Computed values

Ca2SbSe7Y6 in P6_3/mmc, no. 194 by r2SCAN → bulk elastic modulus 70 GPa
CsO24Ti4TlV6 in P2_1, no. 4 by r2SCAN+U → bulk elastic modulus 76 GPa